Computed values

orthorhombic Ti2SiGe(010) surface (space group Cmmm, no. 65), 6.5 Å thick | vdW-DF-C09 | electron work function 3.47 eV
orthorhombic LiYAlSi2(100) surface (space group Imm2, no. 44), 8.1 Å thick | PBEsol | electron work function 3.83 eV
tetragonal SrRu2As2(100) surface (space group I4/mmm, no. 139), 8.3 Å thick | LDA | electron work function 4.28 eV
AuNiSn, (001) film, about 12 Å thick, with In for the outermost Sn | r2SCAN+rVV10 | electron work function 4.24 eV
Ta2W2Mo (space group Fmm2), (010) surface, 6.8 Å film | PBEsol | electron work function 4.88 eV
α-Hf(10-10) surface, 5.5 Å thick | PBEsol | electron work function 4.04 eV [expt.: Hf (P63/mmc): work function 3.53 eV (thermionic)]
1T-TiSSe, 2D form, 2 monolayers | PBEsol | electron work function 5.55 eV
rhombohedral GeSb2Se2Te2 (space group R3m, no. 160), 2D form, 2 monolayers | LDA (remark: doubtful) | electron work function 4.74 eV
orthorhombic WMoSe2Te2 (space group Pmn21, no. 31), 2D form, 2 monolayers | PBE (remark: doubtful) | electron work function 4.36 eV
B20 CoSi(001) surface, 8.9 Å thick | PBEsol | electron work function 4.62 eV [expt.: CoSi (P213): work function 4.87 eV (polycrystal)]
Pb2SeTe (space group R-3m), (11-20) surface, 6.7 Å film | PBEsol | electron work function 4.40 eV
Fe2P-type Pt2Ge (space group P-62m), (10-10) surface, 17.8 Å film | PW91 | electron work function 5.08 eV
InAl3As4 (space group I4/mmm), (100) surface, 13.4 Å film | PBEsol | electron work function 4.58 eV
orthorhombic PtNiSi2(100) surface (space group Pmn21, no. 31), 3.5 Å thick | revPBE | electron work function 4.81 eV
GaAl3Sb4 (space group R3m), (11-20) surface, 6.5 Å film | PBEsol | electron work function 4.84 eV
monoclinic W2Mo3(100) surface (space group C2/m, no. 12), 10.5 Å thick | PBEsol | electron work function 4.19 eV